First-principles data

- orthorhombic LaCu10In (Pmmm, No. 47), substitutional platinum impurity at the copper site (Pt(Cu)) (site 3 of 5), 1 in every 20 substituted: r2SCAN length of lattice vector a 4.145 angstrom, b 4.958 angstrom, lattice parameter c 8.676 angstrom, average distance from the dopant site to its 12 nearest neighbors 2.701 angstrom, relative change in mean atomic volume 1.449 %
- trigonal HfV2B6 (P-31m, No. 162), substitutional gallium impurity at the boron site (Ga(B)), 1 in every 18 substituted: r2SCAN length of lattice vector a 5.364 angstrom, lattice parameter c 3.239 angstrom, average distance from the dopant site to its 3 nearest neighbors 1.972 angstrom, relative change in mean atomic volume 4.774 %